Simulation summary

TiMoVO<sub>6</sub> (titanium molybdenum vanadium oxide) (space group P4<sub>2</sub>nm), (100) surface, 4.7 Å film
functional: HISS
calculated energy band gap: 0.00 eV

Zr<sub>2</sub>Sn<sub>3</sub>MoSe<sub>12</sub> (zirconium tin molybdenum selenide) (space group P312)
functional: rev-vdW-DF2
mean atomic volume: 25.1 Å^3/atom